1. lattice diffusion of Ar in fcc Rh: RPBE (remark: the same calculation in r2SCAN missed its lab check) energy of the substitutional Ar above the most stable state of Ar there 0.00 eV, energy of the pair of substitutional Ar and a vacancy on Rh sites above the most stable state of Ar there 0.38 eV